crystal & system & method & remark & log10 of the uptake rate on hydroxylated Si over that on SiOCH (250 °C) & log10 of the uptake rate on hydroxylated Si over that on SiOCH (350 °C) \\
\hline
Si(100)-(2×1), with one OH and one H on each dimer, and every OH on the same side of the row versus methylated amorphous SiO2 (a model of SiOCH), with 2.8 Si-CH3 and 1.4 OH per nm² & initial uptake of bis(ethylcyclopentadienyl)ruthenium after the inhibitor (dimethylamino)trimethylsilane (100 Pa; a layer with a one-molecule gap in each cell wherever it stays, which leaves SiOCH with none), precursor at 10 Pa & transition-state theory on HSE06-D3(BJ)//r2SCAN+rVV10 (no better than guessing on published processes) & r2SCAN+rVV10 missed its lab check on sticking probabilities; first steps on ideal surfaces, not a film's selectivity; one patch of a glass that a learned potential made; the slab may have a lower form; this approach missed its lab check on selectivity; uptake on SiOCH may be too high & -15.0 & -13.7 \\